Calculated properties

compound; space group; case; theory; result
trigonal CMoNTi; P3m1; -1% uniaxial strain along [0001]; PBEsol; "electronic DOS in a window of about ±0.2 eV centered on the Fermi energy 0.862 states/eV per atom; Fermi velocity averaged over the Fermi surface 2.643 10⁵ m/s; strain energy Es 1.229 meV per atom; axial stress under uniaxial loading (tensile positive) -4.166 GPa"
monoclinic O8PbSiSn2; P2; -; r2SCAN; mean bond length between the Pb site and its 6 nearest neighbours 2.129 Å
Ti3ZrN4; C2/m; -; PBEsol; cell volume per atom 10.0 A^3/atom
monoclinic MoNbS3Se; Pm; -; GFN1-xTB (tight binding); bulk elastic modulus 58 GPa
monoclinic HgMnSSe; Cm; -; LDA; largest atomic spin magnetic moment 3.938 Bohr magnetons
PtSn2Nb2S10; Cm; -; PET-OMAD-S+D3(BJ) (machine-learned potential); "GH 24.99 GPa; Young's modulus E in the Hill approximation 63.36 GPa"
tetragonal Al2As2GaSb; I-4m2; -; SevenNet-l3i5 (machine-learned potential); cell volume per atom 26.1 A^3/atom
cubic CuZn; Pm-3m; on the lattice of AuZn; PBEsol; "electronic DOS in a window of about ±0.2 eV centered on the Fermi energy 0.280 states/eV per atom; Fermi velocity averaged over the Fermi surface 13.10 10⁵ m/s"